| Formula | Symmetry | Theory | Result | observed |
|---|---|---|---|---|
| reidite (ZrSiO4) | - | diffusion Monte Carlo on cohesion (with LDA's fixed nodes, against r2SCAN) | diffusion Monte Carlo correction to the cohesive energy 0.12 eV/atom | - |
| rock-salt CaO | Fm-3m | an optimally tuned hybrid | calculated energy gap 6.37 eV | band gap 7.0 eV |
| Cr6O11 (110) | #2 | DFT (r2SCAN) | workfunction 5.71 eV | - |
| Mn2FeB2 (101) | #65 | DFT (r2SCAN) | workfunction 4.67 eV | - |